[r2SCAN with a full core hole] amorphous Ga-Zn mixed oxide with a molar Ga-to-Zn ratio of 5:1, O atom (neighbours Ga at 1.81 Å (which has 4 O), Ga at 1.82 Å (4 O), Zn at 2.09 Å (4 O)), defect-free quenched configuration #8, spectral broadening 1 eV, measured ZnO peak used as the energy calibration standard (remark: not checked against measurements; a learned potential made the glass): peak cross-section of the O K-edge absorption (1st of 2 peaks) = 1.11 Mb, peak cross-section of the O K-edge absorption (2nd of 2 peaks) = 0.77 Mb
[r2SCAN+rVV10] a single Al adatom on monolayer WS2 under 1.5% of biaxial tension (remark: this method missed its lab check on barriers; may depend on the cell and k-mesh): hopping diffusion barrier in the easiest direction = 0.255 eV
[r2SCAN on HSE06 geometries] sapphire (Al2O3), defect pair of a Ge-for-Al substitution and a Mg-for-Al substitution, charge +1, spin 1/2, about C1 symmetry, nucleus: Mg with 6 O at 1.93 to 2.11 Å, part of the defect, 2.01 Å from the atom with the most spin (remark: HSE06, which gave the structure, may spread the hole too far; the sign means little, as η is near 1): quadrupole coupling eQVzz/h of ²⁵Mg = -6.00 MHz
[HSE06 on r2SCAN geometries] amorphous In-Ga-Zn oxide (In:Ga:Zn = 3:2:1), Ga atom (bonded to 4 O at 1.82 to 1.89 Å), defect-free, quenched sample 8 (remark: such values missed their lab check; a learned potential made the glass): quadrupole coupling C_Q of ⁷¹Ga = 11.0 MHz
[DFT (r2SCAN)] interstitial Ti in amorphous HfO2, in charge state +4, mean value across supercells (remark: not checked against measurements; a learned potential made the glass; a saddle is unconfirmed; a lower path may be missing; may be too low, as a lower state was found): barrier to migrate 10 Å from its lowest site = 3.86 eV
[HISS] wurtzite GaN in P63mc, defect pair of a Be-for-Ga substitution and a Mg-for-Ga substitution, total magnetization (μB): 1 for q = -1, 0 for q = -2 (remark: the pair isn't bound at some charges): mass-weighted displacement ΔQ between the charge states (-1/-2) = 1.66 amu^½ Å, largest displacement of an atom between the charge states (-1/-2) = 0.15 Å
[DFT (r2SCAN)] one Ag atom incorporated in the a-SiC:H network with 42% H, midgap Fermi level (remark: not checked against measurements; the glass is a bond-switching model; no lower charge was tried): most stable charge state = -1 e
[r2SCAN+rVV10] hydrogen-terminated Si(001) 2×1 surface, band of the Si-H stretch of SiH bonded to two Si and Sn (one mode per cell) at the reacting site after the step H* + H* → H2(g) (at neighbouring atoms of two dimers in one row (Si-H and Sn-H)), cell area 2.4 nm² (remark: the product may have lower forms): mean length of the stretching bonds = 1.496 Å, Cartesian force constant between the bond's two atoms (along the bond) = 15.8 eV/Å²